Relaxed structures from a DFT study of OC(O)CC(O)O adsorbed on Ir(100)

They can include metastable forms and reference structures, such as a clean host or a free molecule. Learned potentials proposed many of the starting structures, and made any amorphous part.

A slab (C3Ir80O4), relaxed in rev-vdW-DF2 with the first 48 atoms held:
87
Lattice="10.9144 0 0 0 10.9144 0 0 0 25" pbc="T T F"
Ir 0 0 6
Ir 2.729 0 6
Ir 5.457 0 6
Ir 8.186 0 6
Ir 0 2.729 6
Ir 2.729 2.729 6
Ir 5.457 2.729 6
Ir 8.186 2.729 6
Ir 0 5.457 6
Ir 2.729 5.457 6
Ir 5.457 5.457 6
Ir 8.186 5.457 6
Ir 0 8.186 6
Ir 2.729 8.186 6
Ir 5.457 8.186 6
Ir 8.186 8.186 6
Ir 1.364 1.364 7.929
Ir 4.093 1.364 7.929
Ir 6.822 1.364 7.929
Ir 9.55 1.364 7.929
Ir 1.364 4.093 7.929
Ir 4.093 4.093 7.929
Ir 6.822 4.093 7.929
Ir 9.55 4.093 7.929
Ir 1.364 6.822 7.929
Ir 4.093 6.822 7.929
Ir 6.822 6.822 7.929
Ir 9.55 6.822 7.929
Ir 1.364 9.55 7.929
Ir 4.093 9.55 7.929
Ir 6.822 9.55 7.929
Ir 9.55 9.55 7.929
Ir 0 0 9.859
Ir 2.729 0 9.859
Ir 5.457 0 9.859
Ir 8.186 0 9.859
Ir 0 2.729 9.859
Ir 2.729 2.729 9.859
Ir 5.457 2.729 9.859
Ir 8.186 2.729 9.859
Ir 0 5.457 9.859
Ir 2.729 5.457 9.859
Ir 5.457 5.457 9.859
Ir 8.186 5.457 9.859
Ir 0 8.186 9.859
Ir 2.729 8.186 9.859
Ir 5.457 8.186 9.859
Ir 8.186 8.186 9.859
Ir 1.354 1.375 11.83
Ir 4.093 1.361 11.81
Ir 6.832 1.375 11.83
Ir 9.55 1.361 11.828
Ir 1.359 4.088 11.82
Ir 4.093 4.096 11.81
Ir 6.827 4.088 11.82
Ir 9.55 4.086 11.812
Ir 1.359 6.826 11.82
Ir 4.093 6.819 11.81
Ir 6.827 6.826 11.82
Ir 9.55 6.829 11.812
Ir 1.354 9.54 11.83
Ir 6.832 9.54 11.83
Ir 4.093 9.553 11.81
Ir 9.55 9.553 11.828
Ir 0.004 0 13.635
Ir 2.733 0 13.639
Ir 5.453 0 13.639
Ir 8.182 0 13.635
Ir 2.748 2.727 13.635
Ir 5.438 2.727 13.635
Ir 2.736 5.457 13.636
Ir 5.45 5.457 13.636
Ir 2.748 8.187 13.635
Ir 5.438 8.187 13.635
Ir 0.072 2.733 13.703
Ir 8.114 2.733 13.703
Ir 0.036 5.457 13.669
Ir 8.15 5.457 13.669
Ir 0.072 8.181 13.703
Ir 8.114 8.181 13.703
O 9.55 2.981 15.222
C 9.55 5.457 15.212
O 9.55 7.933 15.222
C 9.549 4.186 16.014
C 9.552 6.728 16.014
O 9.548 4.059 17.2
O 9.554 6.855 17.2

A slab (C3Ir80O4), relaxed in rev-vdW-DF2 with the first 48 atoms held:
87
Lattice="10.9144 0 0 0 10.9144 0 0 0 25" pbc="T T F"
Ir 0 0 6
Ir 2.729 0 6
Ir 5.457 0 6
Ir 8.186 0 6
Ir 0 2.729 6
Ir 2.729 2.729 6
Ir 5.457 2.729 6
Ir 8.186 2.729 6
Ir 0 5.457 6
Ir 2.729 5.457 6
Ir 5.457 5.457 6
Ir 8.186 5.457 6
Ir 0 8.186 6
Ir 2.729 8.186 6
Ir 5.457 8.186 6
Ir 8.186 8.186 6
Ir 1.364 1.364 7.929
Ir 4.093 1.364 7.929
Ir 6.822 1.364 7.929
Ir 9.55 1.364 7.929
Ir 1.364 4.093 7.929
Ir 4.093 4.093 7.929
Ir 6.822 4.093 7.929
Ir 9.55 4.093 7.929
Ir 1.364 6.822 7.929
Ir 4.093 6.822 7.929
Ir 6.822 6.822 7.929
Ir 9.55 6.822 7.929
Ir 1.364 9.55 7.929
Ir 4.093 9.55 7.929
Ir 6.822 9.55 7.929
Ir 9.55 9.55 7.929
Ir 0 0 9.859
Ir 2.729 0 9.859
Ir 5.457 0 9.859
Ir 8.186 0 9.859
Ir 0 2.729 9.859
Ir 2.729 2.729 9.859
Ir 5.457 2.729 9.859
Ir 8.186 2.729 9.859
Ir 0 5.457 9.859
Ir 2.729 5.457 9.859
Ir 5.457 5.457 9.859
Ir 8.186 5.457 9.859
Ir 0 8.186 9.859
Ir 2.729 8.186 9.859
Ir 5.457 8.186 9.859
Ir 8.186 8.186 9.859
Ir 1.361 1.349 11.808
Ir 6.825 1.349 11.808
Ir 4.093 1.352 11.796
Ir 9.55 1.361 11.803
Ir 1.363 4.105 11.815
Ir 4.093 4.104 11.806
Ir 6.823 4.104 11.815
Ir 9.55 4.09 11.806
Ir 1.379 6.814 11.834
Ir 6.807 6.814 11.834
Ir 9.55 6.831 11.806
Ir 4.093 9.54 11.827
Ir 1.38 9.564 11.84
Ir 6.806 9.564 11.84
Ir 9.55 9.55 11.811
Ir 4.093 6.792 11.871
Ir 8.205 0.003 13.639
Ir 10.895 0.003 13.639
Ir 2.691 2.718 13.624
Ir 5.495 2.718 13.624
Ir 8.192 2.727 13.63
Ir 10.909 2.727 13.63
Ir 8.216 5.457 13.631
Ir 10.884 5.457 13.632
Ir 2.727 8.2 13.65
Ir 5.459 8.2 13.65
Ir 8.191 8.188 13.641
Ir 10.91 8.188 13.641
Ir 2.675 0.016 13.709
Ir 5.511 0.016 13.71
Ir 2.649 5.472 13.735
Ir 5.537 5.472 13.734
C 4.093 2.836 15.138
O 4.093 0.377 15.277
C 4.093 4.292 15.626
O 2.973 4.926 15.751
O 5.212 4.926 15.753
C 4.095 1.624 16.002
O 4.099 1.586 17.199

A slab (C3Ir80O4), relaxed in rev-vdW-DF2 with the first 48 atoms held:
87
Lattice="10.9144 0 0 0 10.9144 0 0 0 25" pbc="T T F"
Ir 0 0 6
Ir 2.729 0 6
Ir 5.457 0 6
Ir 8.186 0 6
Ir 0 2.729 6
Ir 2.729 2.729 6
Ir 5.457 2.729 6
Ir 8.186 2.729 6
Ir 0 5.457 6
Ir 2.729 5.457 6
Ir 5.457 5.457 6
Ir 8.186 5.457 6
Ir 0 8.186 6
Ir 2.729 8.186 6
Ir 5.457 8.186 6
Ir 8.186 8.186 6
Ir 1.364 1.364 7.929
Ir 4.093 1.364 7.929
Ir 6.822 1.364 7.929
Ir 9.55 1.364 7.929
Ir 1.364 4.093 7.929
Ir 4.093 4.093 7.929
Ir 6.822 4.093 7.929
Ir 9.55 4.093 7.929
Ir 1.364 6.822 7.929
Ir 4.093 6.822 7.929
Ir 6.822 6.822 7.929
Ir 9.55 6.822 7.929
Ir 1.364 9.55 7.929
Ir 4.093 9.55 7.929
Ir 6.822 9.55 7.929
Ir 9.55 9.55 7.929
Ir 0 0 9.859
Ir 2.729 0 9.859
Ir 5.457 0 9.859
Ir 8.186 0 9.859
Ir 0 2.729 9.859
Ir 2.729 2.729 9.859
Ir 5.457 2.729 9.859
Ir 8.186 2.729 9.859
Ir 0 5.457 9.859
Ir 2.729 5.457 9.859
Ir 5.457 5.457 9.859
Ir 8.186 5.457 9.859
Ir 0 8.186 9.859
Ir 2.729 8.186 9.859
Ir 5.457 8.186 9.859
Ir 8.186 8.186 9.859
Ir 1.358 1.363 11.819
Ir 4.097 1.374 11.835
Ir 6.824 1.365 11.833
Ir 9.535 1.373 11.815
Ir 1.377 4.083 11.825
Ir 4.096 4.076 11.842
Ir 6.819 4.097 11.83
Ir 9.535 4.093 11.814
Ir 1.363 6.818 11.807
Ir 4.091 6.824 11.805
Ir 6.817 6.826 11.811
Ir 9.554 6.82 11.801
Ir 9.55 9.546 11.794
Ir 1.373 9.559 11.82
Ir 4.087 9.572 11.829
Ir 6.814 9.553 11.812
Ir 10.91 2.731 13.627
Ir 2.722 5.482 13.64
Ir 5.456 5.488 13.631
Ir 8.196 5.487 13.629
Ir 10.911 5.463 13.634
Ir 2.723 8.163 13.631
Ir 5.459 8.191 13.633
Ir 8.19 8.187 13.628
Ir 10.907 8.183 13.63
Ir 8.204 10.887 13.627
Ir 10.891 10.903 13.626
Ir 8.295 2.719 13.709
Ir 2.692 2.794 13.702
Ir 2.695 10.822 13.693
Ir 5.461 10.876 13.711
Ir 5.38 2.8 13.791
O 2.763 1.315 15.242
C 5.189 1.308 15.252
O 6.912 2.809 15.269
C 3.931 1.211 16.037
C 6.441 1.67 15.992
O 6.988 1.245 16.959
O 3.825 1.07 17.222
